DFT results

α-quartz SiO2, F–H complex (F_i–H_i), charge 0, C1 symmetry, local vibrational mode: the 3rd highest of 3, mostly of atoms other than the defect's H and F, in a phonon gap by HSE06 at r2SCAN's lattice (remark: its lab check passed, but had no case like this) => harmonic wavenumber (72-site cell, one k-point) 900 cm-1
otherwise H-covered Si(110), band of the wag of SiH2 bonded to Cl and Si (one mode per cell) at the reacting site before the step SiH2Cl* → SiH* + HCl(g) (at two bonded surface atoms (Si-SiH2Cl and Si-H)), 1.3 nm² cell by r2SCAN+rVV10 => harmonic wavenumber 804 cm-1, harmonic wavenumber with D in place of H 603 cm-1
hydroxylated (0001) surface of α-Al2O3 at a bridging OH coverage of 15.3 nm⁻², band of the bend of CH bonded to two C (mixed with the C-C stretch of CH bonded to two C; bend of OH bonded to two Al and Hf; the 2nd highest in wavenumber of 7 such; one mode per cell) at the reacting site after the step O-H* + Hf(MeCp)2Me(OMe) → O-Hf(MeCp)2(OMe)* + CH4, cell area 1.4 nm² by PBEsol (remark: such values missed their lab check in r2SCAN+rVV10; the product may have lower forms) => harmonic wavenumber 1110 cm-1
o-HfO2 (Pca21, orthorhombic), C–Sc complex (C_O–Sc_Hf), charge -1, at a 3-fold site of O, C1 symmetry, local vibrational mode: the only one by r²SCAN (remark: its lab check passed, but had no case like this; the structure may be metastable in r2SCAN; may lie within the host's longitudinal optical band) => harmonic wavenumber 802 cm-1, harmonic wavenumber (¹⁸O in place of ¹⁶O at an O 1.55 Å from the defect's C) 797 cm-1
zinc blende SiGe (F-43m, cubic), H–O complex (H_i–O_i), an ordered alloy, charge -1, Cs symmetry, local vibrational mode: the 3rd highest of 8, shared by the defect's O and H by r²SCAN => harmonic wavenumber 894 cm-1, harmonic wavenumber (64-site cell, one k-point) 894 cm-1, harmonic wavenumber (¹⁸O in place of ¹⁶O at the defect's O) 867 cm-1, harmonic wavenumber (³⁰Si in place of ²⁸Si at a Si 1.60 Å from the defect's H) 887 cm-1
indium gallium zinc oxide InGaZnO4 (P2/m, monoclinic), Si–Si complex (Si_Ga–Si_Ga), Ga and Zn ordered in rows, charge +2, Ci but nearly C2h symmetry, local vibrational mode: the highest of 8 by r²SCAN (remark: its lab check passed, but had no case like this) => harmonic wavenumber 941 cm-1, harmonic wavenumber (³⁰Si in place of ²⁸Si at both of the defect's Si) 929 cm-1
gaseous CFClI⁺, singlet, cation of: chlorofluoroiodomethyl radical by ωB97X-D3(BJ) => harmonic wavenumber (mode 1 of 6 in ascending order) 231 cm-1, harmonic wavenumber (mode 2 of 6 in ascending order) 343 cm-1, harmonic wavenumber (mode 3 of 6 in ascending order) 523 cm-1, harmonic wavenumber (mode 4 of 6 in ascending order) 558 cm-1, harmonic wavenumber (mode 5 of 6 in ascending order) 1074 cm-1, harmonic wavenumber (mode 6 of 6 in ascending order) 1366 cm-1
diamond-cubic Ge (Fd-3m, cubic), H–H complex (H_i–H_i), at the measured lattice, charge 0, Cs symmetry, local vibrational mode: the 4th highest of 4, mainly a rattling of the whole H2 molecule by r²SCAN (remark: the cell may be too small) => harmonic wavenumber 658 cm-1, harmonic wavenumber (D in place of H at both of the defect's H) 469 cm-1
monoclinic ZrO2 (P21/c), Ta on Zr's site next to interstitial H, charge 0, C1 symmetry, local vibrational mode: the highest of 3, mainly a stretch of Ta-H by RPBE at r2SCAN's lattice => harmonic wavenumber 1791 cm-1
beta-Si3N4 (P63/m, hexagonal), Ti–H complex (Ti_Si–H_i), charge 0, Cs symmetry, local vibrational mode: the highest of 3, mainly a stretch of N-H by r²SCAN => harmonic wavenumber 3307 cm-1, harmonic wavenumber (D in place of the defect's H) 2412 cm-1, harmonic wavenumber (¹⁵N in place of ¹⁴N at an N 1.03 Å from the defect's H) 3300 cm-1
wurtzite GaN (P63mc, hexagonal), Ca–Li complex (Ca_Ga–Li_Ga), charge -2, Cs symmetry, local vibrational mode: the 5th highest of 5 found about its light atoms, in a phonon gap by r²SCAN (remark: its lab check passed, but had no case like this; the defect has a further local mode, which wasn't calculated; further local modes may be missing) => harmonic wavenumber 403 cm-1, harmonic wavenumber (⁶Li in place of ⁷Li at the defect's Li) 415 cm-1
otherwise H-terminated 4H-SiC(11-20), band of the C-Si stretch of SiH3 bonded to C (mixed with the motion of the slab's own bonds; one mode per cell) at the reacting site after the step SiH4(g) → SiH3* + H* (at two bonded surface atoms (bare Si and bare C)), cell area 1.1 nm² by rev-vdW-DF2 (remark: the product may have lower forms) => harmonic wavenumber 740 cm-1